HSE06 on r²SCAN geometries run on amorphous In-Ga-Zn-O (In:Ga:Zn = 1:1:4), O atom (bonded to 1 In and 3 Zn; 3.36 Å from the defect) at an O vacancy holding one H (charge -1; as H on metal; the missing O was bonded to 4 Zn; nearest metals Zn at 1.9 Å, Zn at 2.1 Å, Zn at 2.1 Å, Zn at 2.8 Å and Zn at 3.0 Å) (remark: such values missed their lab check; a learned potential made the glass; it may ionize in a larger cell; metals trap two of the electrons, and in HSE06 such forms are almost never as stable as charge +1) finished: ¹⁷O QCC (C_Q) = -3.17 MHz
PBE0-D3(BJ)//ωB97X-D3(BJ) run on gas-phase dissociative ionization e⁻ + WCp(CO)2(NO) → WCp(CO)(NO) + CO⁺ + 2 e⁻ (remark: not checked against measurements; a ground state's spin is unsure) finished: 0 K thermochemical threshold energy = 16.79 eV
transition-state theory on rev-vdW-DF2//r²SCAN+rVV10 run on amorphous SiO2 surface with 4.1 OH nm⁻², etch step (*O)2Si(OH)2 + HF(g) + H2O(g) → (*O)2SiF(OH) + H2O(g) + H2O(g) (HF replacing OH, with H2O as the proton's relay), initial Si site coordination: 4 O at 1.60/1.63/1.64/1.64 Å, A_cell = 1.45 nm² (remark: r2SCAN+rVV10 missed its lab check on barriers; one patch of a glass that a learned potential made; one site of one small amorphous model; the products lie above the transition state; the surface is metastable, as it has a lower form) finished: log10 k (k in s⁻¹) at 25 °C, starting from the adsorbed state = -0.1, log10 k (k in s⁻¹) at 250 °C, starting from the adsorbed state = 4.7, log10 k (k in s⁻¹) at 600 °C, starting from the adsorbed state = 7.2
optB88-vdW//rev-vdW-DF2 run on decomposition of adsorbed PH to H and P adatoms over nickel-terminated delta-Ni2Si(100) (lattice constants ordered b < a < c) (remark: not checked against measurements; the surface itself rearranges) finished: energy change of the surface reaction, each species adsorbed on its own = -0.34 eV
r2SCAN run on interstitial Cl in amorphous InGaZnO4 (cooled at 270 K/ps), at a site where it rests at charge -1 as a chloride ion, with Cl bonded to In at 2.48 Å, In at 2.90 Å, Fermi level at the conduction band minimum, against ½Cl2 (remark: a learned potential made the glass; not checked against measurements; one site in one model) finished: defect formation energy, q = -1 = -2.00 eV
r²SCAN on HSE06 geometries run on anatase (TiO2), Mg-for-Ti substitution (Mg_Ti), charge -1, spin 1/2, about C2v symmetry, nucleus: Ti with 6 O at 1.84 to 2.07 Å, 2.07 Å from the atom with the most spin, mean of 2 alike (remark: this charge is never the stable one) finished: ⁴⁷Ti quadrupolar coupling constant = 16.4 MHz, Voronoi spin population of the atom = -0.025 electrons
one-shot HSE06 on r²SCAN+rVV10 orbitals and geometries run on freestanding HfO2 membrane with (011) faces and 8 cation layers, derived from the monoclinic P21/c polymorph, 3 O replaced by NH on each surface per 37 Å² cell (remark: not checked against measurements; sensitive to the arrangement of H; the k-mesh can miss a band edge) finished: electron affinity from the bulk CBM, averaged over both surfaces = 0.59 eV
HSE06 run on (Ga, Nb)-codoped t-ZrO2 (P42/nmc) with dopants on 6.25% and 6.25% of cation sites, respectively, zero pressure, one Zr28Ga2Nb2O64 SQS (remark: the same calculation in r2SCAN+rVV10 missed its lab check; the tetragonal cell is distorted, and is tetragonal only on average; the cell is held, and may deform if free) finished: direction-averaged clamped-strain static permittivity = 45.5, smallest principal value of ε_r^S (static) = 18.0, middle principal static relative permittivity at fixed strain = 47.9, maximum principal value of the clamped static dielectric tensor (constant strain) = 70.8
r²SCAN+rVV10 run on MoSe2 (bottom)/H-MoSTe (top) bilayer with AbA BaB stacking and Te-Mo-S planes in ascending order, stacking notation starts at the bottom, capitals mark anions, common in-plane lattice imposed on the layers (remark: not checked against measurements) finished: distance from the top atomic plane of the lower layer to the bottom atomic plane of the upper layer = 3.426 Å, dipole potential step (upper vacuum relative to lower vacuum) = -1399.6 mV, rigid-layer shear mode frequency = 18.1 cm-1, rigid-layer LBM frequency = 29.3 cm-1, net electron gain of the top layer from the bottom layer = -4.51 ×10¹² cm⁻²
LDA on r²SCAN+rVV10 geometries run on 180° domain boundary on (10-10) in wurtzite Al0.926Sc0.037Y0.037N, zigzag inversion domain boundary (IDB*), single random configuration of 216 sites (remark: not checked against measurements) finished: γ_DW = 225 mJ/m², mean barrier for sideways motion of the flat domain wall by one step = 503 mJ/m²
r²SCAN on r²SCAN+rVV10 geometries run on pristine p(2×2)-reconstructed Si(100) with buckled dimers, surface Si atom (bonded to 3 Si, and to Cl of the adsorbate; 0.5 Å below the adsorbate-free surface's top heavy atom) beside intact adsorbed SiMe3Cl, adsorbate coverage of 0.85 per nm² (remark: at best metastable, as a reacted form is lower) finished: ground-state QTAIM charge of Si = -0.06 e, net Bader charge of the core-ionized silicon atom, core-hole charge included = -0.80 e
r²SCAN + spin-orbit coupling + Boltzmann transport with a constant relaxation time run on In5Bi3 in I4/mcm, crystal structure from r2SCAN (remark: the same calculation in r2SCAN missed its lab check on Hall coefficients for a constant mean free path; without dispersion, so weakly bound layers or chains may lie too far apart; a component's sign depends on the scattering that is assumed; may not be converged) finished: ordinary Hall coefficient for B ∥ a and ω_cτ ≪ 1 at 295 K (R_H < 0 for electrons) = -18.3 ×10⁻¹⁰ m³/C, 295 K low-field ordinary Hall coefficient (B along c, electrons negative, holes positive) = 9.11 ×10⁻¹⁰ m³/C, low-field ordinary Hall constant at 295 K, averaged over field directions (positive if hole-like) = -9.19 ×10⁻¹⁰ m³/C
RPBE//rev-vdW-DF2 run on CCHCHCCHC(ads) → CCHCHC(ads) + CHC(ads) on I-covered Rh(111), initial I coverage 3.0 atoms nm⁻², slab cell with a surface area of 1.01 nm² (remark: not checked against measurements) finished: energy change of the surface reaction, each species adsorbed on its own = 0.26 eV
r²SCAN with HSE06 band edges run on corundum-type Ga2O3, Cl in an interstitial position (Cl_i) (remark: a lower state may be missing; an unsure finite-size correction; the host's gap may be too narrow; the carriers probably lie mostly on the host's atoms) finished: (3+/+) CTL above the VBM = 1.52 eV, (3+/+) CTL below the CBM = 3.11 eV
r²SCAN-D4//ωB97X-D3(BJ) run on gas-phase dissociative electron attachment e⁻ + GaCl(NEt2) → GaCl + NEt2⁻ (remark: not checked against measurements) finished: 0 K thermochemical threshold energy = 0.23 eV
r²SCAN + a Boltzmann size-effect model run on Ni5Ga3 in Cmmm, (101) top surface, current in that plane and perpendicular to [010], single crystal with fully diffuse surfaces, with the a axis shorter than b (remark: not checked against measurements; its bulk resistivity comes from a calculation that missed its lab check) finished: 295 K resistivity of a square nanowire, 5 nm × 5 nm cross-section = 32.5 uOhm cm, 295 K resistivity of a square nanowire, 10 nm × 10 nm cross-section = 22.4 uOhm cm, 295 K resistivity of a square nanowire, 20 nm × 20 nm cross-section = 17.0 uOhm cm